DFT results

[r2SCAN with semicore states] a-In-Ga-O (cation ratio In:Ga = 3:1), O atom (bonded to 3 In and 2 Ga at 2.00 to 2.59 Å), non-defective cell, melt-quench realization 7 (remark: such values missed their lab check; a learned potential made the glass): quadrupole coupling C_Q of ¹⁷O = 2.30 MHz
[r2SCAN+rVV10//rev-vdW-DF2] reaction Ru(C2H5)Cp(CO)2* → Ru(C2H5)(CO)2* + (Cp)* on Ru(10-15) precovered with 8.9 O per nm², surface cell area 1.69 nm² (remark: the same calculation in rev-vdW-DF2 missed its lab check on clean surfaces' barriers; the layer has a lower arrangement that the search missed; the layer rearranges into a higher form than its reference, and a lower one may exist; the search may have missed a lower arrangement of the layer; DFT didn't follow the whole path; it binds differently on the clean surface; the clean surface's value is doubtful): energy of the transition state less that on the clean surface, both relative to the gas = 2.81 eV